DFT results

| compound | space group | case | lab value | theory | result |
|---|---|---|---|---|---|
| 1T-CrSe2 | - | - | - | r²SCAN | maximum local moment m_max 2.67 μ_B; magnetization 0.43 T; absolute value of the spin polarization at EF 52 %; magnetic energy difference ΔE = E_other − EFM (lowest-energy other order) 9 meV per magnetic atom |
| antiperovskite ZnNi3N(100) slab | - | - | - | r²SCAN | r²SCAN adsorption energy of H -0.51 eV |
| ReInMnO7 | P-3 | - | - | r2SCAN+U+rVV10 | density ρ 6.01 g/cm³ |
| Cs7AsTe2 | Cm | - | - | r2SCAN+rVV10 | net magnetization 0.0 μB per atom |
| rhombohedral LaFeO3 | R-3c | - | LaFeO3 (orthorhombic perovskite, Pbnm, Pnma): density = 6.705 g/cm³ (powder, XRD Rietveld refinement) | r2SCAN+U | density ρ 6.63 g/cm³; decomposition energy ΔEd (compound minus competing phases) 6 meV per atom |
| Zn9InC10N20 | P1 | no spin | - | r²SCAN | V/N 13 Å³/atom |
| NiAs-type RhTe(10-10) slab | - | - | - | r²SCAN | E_surf 0.5 J m-2 |
| VAl3O6 | C2/c | - | - | r2SCAN+U | bulk modulus 205 GPa |